First-principles data

compound & system & functional & remark & average length of the stretching bonds [Å] & longitudinal interatomic force constant (Cartesian IFC) of the bond [eV/Å²] \\
\hline
(101)-oriented alpha-cristobalite SiO$_2$ with 4.9 Q3 Si-OH surface sites per nm² & band of the antisymmetric C-H stretch of CH3 bonded to O (6 modes per cell) at the reacting site after the step O-H* + Si(nPr)(OMe)3 → O-Si(OMe)3* + C3H8, cell covering 1.6 square nanometres & r²SCAN+rVV10 & the product may have lower forms & 1.091 & 30.4 \\